DFT results

Compound	Method	Remark	Result
YNiBi (100) [F-43m] on top of HgCdTe2 (001) [P-4m2] [zincblende (100)]	r²SCAN+rVV10	-	separation work 1.42 J/m^2; minimum distance across the interface d_min 2.56 angstrom; interface dipole potential -0.597 eV
P63/mmc Ti(0001) on Pa-3 PdAs2(111), fit 2	r²SCAN+rVV10	-	separation work 3.92 J/m^2; minimum distance across the interface d_min 2.47 angstrom; contact potential difference 0.312 eV
K (110) [Im-3m] on top of BAs (110) [F-43m]	r²SCAN+rVV10	this method failed a lab check: work of separation	separation work 0.818 J/m^2
Fm-3m Cu(111) on R-3 CaPtF6(12-32)	r²SCAN+rVV10	-	minimum distance across the interface d_min 2.03 angstrom; interface dipole potential -1.16 eV
MgO (100) [Fm-3m] on top of Ca3BiN (100) [Pm-3m]	r²SCAN+rVV10	-	separation work 0.754 J/m^2; minimum distance across the interface d_min 2.10 angstrom; interface dipole potential -0.278 eV
Pnma Li3PO4(101) on F-43m InP(100)	r²SCAN+rVV10	-	separation work 0.780 J/m^2; minimum distance across the interface d_min 2.18 angstrom; interface dipole potential -0.839 eV
InGaSb2 (112) [P-4m2] [zincblende (110)] on top of Gd2O3 (110) [Ia-3]	r²SCAN+rVV10	-	separation work 0.546 J/m^2; minimum distance across the interface d_min 2.12 angstrom; interface dipole potential 1.18 eV
ZrIr3 (100) [Pm-3m] on top of SrTiO3 (100) [Pm-3m]	r²SCAN+rVV10	-	minimum distance across the interface d_min 2.10 angstrom; interface dipole potential 0.720 eV
Zn in Cu at 800 K	r²SCAN	-	free energy of grain boundary segregation -0.144 eV; minimum segregation energy -0.183 eV; solute misfit volume 1.91 Å3
W (100) [Pm-3n] on top of B (01-12) [R-3m]	r²SCAN+rVV10	-	minimum distance across the interface d_min 2.29 angstrom; interface dipole potential 0.807 eV
AlSb (100) [F-43m]/SrTiO3 (100) [Pm-3m] heterojunction	r²SCAN+rVV10 with HSE06 band edges	-	valence band offset of AlSb with respect to SrTiO3 3.22 eV; conduction band offset of AlSb with respect to SrTiO3 1.44 eV
HoAs (100) [Fm-3m] on top of Cu (111) [Fm-3m], lattice match 3	r²SCAN+rVV10	-	separation work 1.89 J/m^2; minimum distance across the interface d_min 2.40 angstrom; contact potential difference -0.925 eV